[r2SCAN+rVV10//rev-vdW-DF2] elementary step acac* + O* → CH₃C(O)CHC(CH₂)O* + OH* on the (321) surface of molybdenum, acac: acetylacetonate (remark: the same calculation in rev-vdW-DF2 missed its lab check): Ea relative to separately adsorbed reactants = 1.33 eV
[r2SCAN+rVV10//rev-vdW-DF2] the reaction CHCHC(CHC)CHCH* + O* → CHCHC(CHC)CHC* + OH* on Co(0001) (remark: the same calculation in rev-vdW-DF2 missed its lab check; its magnetic state may differ from rev-vdW-DF2's): Ea relative to separately adsorbed reactants = 1.30 eV
[RPBE//rev-vdW-DF2] reaction Ru(dmbd)(CO)3* + O* → Ru(CH3C(CH)C(CH2)CH3)(CO)3* + OH* on Ru(10-11), dmbd: 2,3-dimethylbutadiene: Ea relative to separately adsorbed reactants = 1.60 eV
[RPBE//rev-vdW-DF2] the reaction Ta(CH3)3Cl* + Al(CH3)2Cl2* → Ta(CH3)4Cl* + Al(CH3)Cl2* on Al-terminated Al3Ta(110) (remark: the saddle is only one stage's, and another may be higher; DFT didn't follow the whole path): Ea relative to separately adsorbed reactants = 2.17 eV
[RPBE//rev-vdW-DF2] reaction Rh(cod)* + O* → Rh(cyclo[CH2CH2CHCHCH2CHCHCH])* + OH* on Rh(211), cod: 1,5-cyclooctadiene: Ea relative to separately adsorbed reactants = 1.23 eV
[rev-vdW-DF2] the reaction Si2H6* + F* → SiH3SiH2* + HF* on Si-terminated tetragonal WSi2(112) (remark: this method missed its lab check): Ea relative to separately adsorbed reactants = 1.90 eV
[rev-vdW-DF2] reaction SiI* + H* → HI* + Si* on Si-terminated tetragonal MoSi₂(112) (remark: this method missed its lab check; the surface itself rearranges; only an estimate, as no saddle converged): Ea relative to separately adsorbed reactants = 1.25 eV
[rev-vdW-DF2] CHCHCHCHC* + O* → CCHCHCHC* + OH* on Ir(211) (remark: this method missed its lab check; the barrier may be far too high, as the path may not begin at the reactant's lowest pose): Ea relative to separately adsorbed reactants = 1.38 eV
[RPBE//rev-vdW-DF2] Si₃H₈(ad) + Cl(ad) → SiH₃SiH₂SiH₂(ad) + HCl(ad) on RhSi(011) (MnP prototype, Si termination, b < a < c) (remark: only an estimate, as no saddle converged): Ea relative to separately adsorbed reactants = 1.25 eV
[r2SCAN+rVV10//rev-vdW-DF2] reaction TiCl4* + Si* → TiCl3* + SiCl* on Si-terminated C54-TiSi2(111) precovered with 8.8 Si per nm², slab cell with a surface area of 1.36 nm² (remark: the same calculation in rev-vdW-DF2 missed its lab check on clean surfaces' barriers; the barrier may be too low, as DFT didn't follow the whole path; DFT didn't follow the whole path): Ea relative to separately adsorbed reactants = 0.10 eV
[optB88-vdW//rev-vdW-DF2] N₂H₄* + F* → NH₂NH* + HF* on W(110) (remark: the same calculation in rev-vdW-DF2 missed its lab check; a lower minimum lies just before the saddle): Ea relative to separately adsorbed reactants = 0.82 eV
[RPBE//rev-vdW-DF2] SiF* + H* → HF* + Si* step on the Co/Si-terminated (100) facet of CoSi: Ea relative to separately adsorbed reactants = 1.54 eV
[r2SCAN+rVV10//rev-vdW-DF2] the reaction H2* + I* → HI* + H* on Cu(111) (remark: the same calculation in rev-vdW-DF2 missed its lab check; probably too high; only an estimate, as no saddle converged): Ea relative to separately adsorbed reactants = 1.27 eV
[r2SCAN+rVV10//rev-vdW-DF2] formation of SiH₃SiH₂* and HI* from Si₂H₆* and I* on the silicon-terminated TiSi(210) surface (indexed with b < c < a) (remark: the same calculation in rev-vdW-DF2 missed its lab check; an adsorbate has partly split; the barrier may be far too high, as the path may not begin at the reactant's lowest pose; only an estimate, as no saddle converged): Ea relative to separately adsorbed reactants = 2.19 eV
[RPBE//rev-vdW-DF2] reaction of surface-bound Mo(NH)Cl₄ with one hydrogen adatom that leaves Mo(NH)Cl₃ and HCl adsorbed on the Mo/N-terminated (001) face of beta-phase Mo₂N (remark: close to its periodic image, so may depend on the cell's size; only an estimate, as no saddle converged): Ea relative to separately adsorbed reactants = 3.02 eV
[r2SCAN+rVV10//rev-vdW-DF2] reaction of adsorbed RuF₅ with adsorbed SiH₃ to form adsorbed RuF₄ and SiH₃F on CsCl-type RuSi(110) with mixed Ru/Si termination (remark: the same calculation in rev-vdW-DF2 missed its lab check; the saddle has no imaginary mode on a rigid slab; further bonds break past the saddle): Ea relative to separately adsorbed reactants = 1.19 eV